DFT results

tetragonal lanthanum tungsten oxide La2WO6 in I-42m, No. 121 by PBE => density 6.08 g/cm³, energy above competing phases 74 meV/atom, cohesive energy 6.91 eV/atom
tetragonal CrFeNi2 intermetallic in I4/mmm, No. 139 by r2SCAN => density 8.19 g/cm³, energy above competing phases 86 meV/atom, cohesive energy 4.37 eV/atom, states at Fermi level 0.45 per eV per atom
cubic ScTaFe4 intermetallic in F-43m, No. 216 by r2SCAN => density 8.93 g/cm³, energy above competing phases 9 meV/atom, cohesive energy 5.23 eV/atom, states at Fermi level 0.59 per eV per atom
monoclinic CoO6Sr2Te in P21/c, No. 14 by r2SCAN => density 6.05 g/cm³, energy above competing phases 12 meV/atom, cohesive energy 4.90 eV/atom
trigonal lithium cerium phosphide Li2CeP2 in P-3m1, No. 164 by r2SCAN => density 3.61 g/cm³, energy above competing phases 10 meV/atom, cohesive energy 3.93 eV/atom; vs measured: density 3.45 g/cm³ (hexagonal, X-ray density, X-ray diffraction)
orthorhombic lutetium aluminum oxide LuAlO3 in Cmcm, No. 63 by r2SCAN => density 8.43 g/cm³, energy above competing phases 106 meV/atom, cohesive energy 6.77 eV/atom; vs measured: LuAlO3 (perovskite, Pnma): density 8.34 g/cm³ (single crystal)
CrI2 in Cmc21 by r²SCAN+rVV10 => density 5.07 g/cm³, energy above competing phases -21 meV/atom, cohesive energy 2.81 eV/atom; vs measured: CrI2 (phase not stated): density 5.196 g/cm³, cohesive energy 2.65 eV per atom (heats of formation)
rhombohedral calcium chromium chloride CaCrCl6 in R3, No. 146 by r²SCAN+rVV10 => density 2.53 g/cm³, energy above competing phases 115 meV/atom, cohesive energy 3.49 eV/atom, states at Fermi level 0.11 per eV per atom
hexagonal B4PTaV2 in P-6m2, No. 187 by r2SCAN => density 7.75 g/cm³, energy above competing phases 21 meV/atom, cohesive energy 6.50 eV/atom, states at Fermi level 0.34 per eV per atom
LiTiIrPd in F-43m by r2SCAN => density 10.63 g/cm³, energy above competing phases 29 meV/atom, cohesive energy 5.02 eV/atom, states at Fermi level 0.20 per eV per atom
monoclinic Cr3KS2Se3 in C2/m, No. 12 by PBE => density 4.35 g/cm³, energy above competing phases 14 meV/atom, cohesive energy 3.77 eV/atom
monoclinic strontium nickel ruthenium oxide Sr3NiRu2O9 in C2/c, No. 15 by r2SCAN => density 5.92 g/cm³, energy above competing phases 17 meV/atom, cohesive energy 5.28 eV/atom
TlSe-type In0.5Ga0.5Te in I4/mcm, No. 140 by PBE => density 5.84 g/cm³, energy above competing phases 59 meV/atom, cohesive energy 2.74 eV/atom, states at Fermi level 0.06 per eV per atom
monoclinic rubidium gold selenide RbAuSe3 in C2/c, No. 15 by r2SCAN => density 5.52 g/cm³, energy above competing phases 26 meV/atom, cohesive energy 2.90 eV/atom
orthorhombic Ba13Pd2Bi2 intermetallic in Immm, No. 71 by PBE => density 4.87 g/cm³, energy above competing phases 88 meV/atom, cohesive energy 2.53 eV/atom, states at Fermi level 0.93 per eV per atom
monoclinic F3FeNiO in P21, No. 4 by r²SCAN+rVV10 => density 4.78 g/cm³, energy above competing phases 21 meV/atom, cohesive energy 4.75 eV/atom
orthorhombic Cs4FeI2S2 in Immm, No. 71 by r²SCAN+rVV10 => density 4.10 g/cm³, energy above competing phases 49 meV/atom, cohesive energy 3.29 eV/atom
orthorhombic magnesium nickel boride MgNiB in Pnma, No. 62 by PBE => density 4.62 g/cm³, energy above competing phases 144 meV/atom, cohesive energy 4.30 eV/atom, states at Fermi level 0.37 per eV per atom
rhombohedral lanthanum magnesium antimonide LaMg3Sb3 in R-3, No. 148 by r²SCAN+rVV10 => density 4.44 g/cm³, energy above competing phases 0 meV/atom, cohesive energy 3.37 eV/atom
cubic KAu2 intermetallic in Fd-3m, No. 227 by r2SCAN => density 10.68 g/cm³, energy above competing phases 8 meV/atom, cohesive energy 2.89 eV/atom, states at Fermi level 0.28 per eV per atom
tetragonal tungsten bronze Ba3O15Ta5 by r2SCAN => density 8.13 g/cm³, energy above competing phases -5 meV/atom, cohesive energy 7.11 eV/atom, states at Fermi level 0.10 per eV per atom
rhombohedral sodium vanadium iodide NaVI3 in R3c, No. 161 by r²SCAN+U+rVV10 => density 4.62 g/cm³
Ni4As3Se5 in R3 by r2SCAN => density 6.97 g/cm³, energy above competing phases 21 meV/atom, cohesive energy 3.62 eV/atom, states at Fermi level 0.40 per eV per atom
tetragonal yttrium magnesium germanide Y2MgGe2 in P4/mbm, No. 127 by r2SCAN => density 5.16 g/cm³, energy above competing phases -26 meV/atom, cohesive energy 4.42 eV/atom, states at Fermi level 0.25 per eV per atom